Simulation summary

PrCd₂, film with its surfaces parallel to the (101̄0) planes, roughly 9 Å in thickness, outermost Cd sites occupied by Pb
functional: GGA-PBEsol
work function: 4.28 eV

ScNbGe (001) in P4/nmm, 14.8 Å thin film
functional: r²SCAN
work function: 2.60 eV

HfTaMn₂ (110) in P4/mmm, 4.3 Å thin film
functional: r²SCAN
remark: doubtful
work function: 4.33 eV

WRu3Al2, (110) film, about 8 Å thick ({110} on the underlying cubic axes), with Ga for the outermost Al
functional: HSE
work function: 4.88 eV

NbPtGe in Pnma, (001) surface, 15.0 Å film
functional: optB88-vdW
work function: 4.62 eV

NbMo₂Se₄Te₂, W-on-Mo substitution (next to 6 Se) in a sheet, 1 of 6 replaced
functional: DFT-LDA
remark: doubtful: the cells may differ in a second way, such as a distortion that only some of them made, so their differences needn't come from the stated change
work function: 5.48 eV

La3Pd6Zn2Al in P-3m1, (10-10) surface, 9.8 Å film
functional: HSEsol
work function: 3.51 eV

ZrBi (001) in P2₁3, 11.5 Å thin film
functional: DFT-LDA
work function: 4.33 eV